First-principles data

NiIr3 (space group I4/mmm) by DFT (r2SCAN) → μ_0M_s 0.39 T, spin polarisation at the Fermi level -3 %
Ag8 Cu1 (space group Immm) by DFT (r2SCAN) → ρλ along the worst axis 9.31 ×10⁻¹⁶ Ω m²
Ag3 Ba1 Cd2 (space group P6/mmm) by DFT (r2SCAN) → imaginary dielectric function ε2 (interband only) at 0.5 eV 56, imaginary dielectric function ε2 (interband only) at 0.75 eV 43, imaginary dielectric function ε2 (interband only) at 1 eV 39, imaginary dielectric function ε2 (interband only) at 1.25 eV 27, imaginary dielectric function ε2 (interband only) at 1.5 eV 18, imaginary dielectric function ε2 (interband only) at 2 eV 8.2
Ag2 Mg1 Mn2 O6 (space group R3̄) by r2SCAN+U → ab-plane effective electron mass 1.6 m0, electron mass parallel to the c-axis 2.7 m0
Cl9 Cs3 Mo2 (space group P6₃/mmc) by r2SCAN+U+rVV10 → mean net atomic charge of Cs from Bader analysis 0.88 e, mean net atomic charge of Mo from Bader analysis 1.70 e, mean net atomic charge of Cl from Bader analysis -0.67 e
ordered Cs₀.₅K₁.₅ZnSn (space group Pm) by DFT (r2SCAN) → electron occupation of the 5p subshell per cesium atom 6.0, occupied Cs 5p band centre relative to the VBM -9.93 eV, electron occupation of the 3p subshell per potassium atom 6.0, occupied K 3p band centre relative to the VBM -15.36 eV, electron occupation of the 3d subshell per zinc atom 10, occupied Zn 3d band centre relative to the VBM -7.11 eV
C₄H₁₂AuN (space group P4/nmm) by r2SCAN+rVV10 → in-plane (ab) hole effective mass 2.3 m0, effective hole mass along the crystallographic c axis 1.8 m0
La3 Pb3 Pd1 Pt2 (space group P6̄2m) by DFT (r2SCAN) → imaginary dielectric function ε2 (interband only) at 3 eV 14, imaginary dielectric function ε2 (interband only) at 5 eV 9.4